- transition state of the gas-phase protolysis Ru(CH3)Cp(CO)2 + CH3CH2OH → Ru(CH3CH2O)Cp(CO)2 + CH4, on the S = 0 spin surface: ωB97X-D3(BJ) length of the Ru-C bond being cleaved 2.35 angstrom, MBO(Ru–C) for the breaking bond 0.50, length of the H-O bond being cleaved 1.37 angstrom, MBO(H–O) for the breaking bond 0.27, bond-forming Ru···O distance 2.16 angstrom, Mayer bond index for the forming Ru-O bond 0.38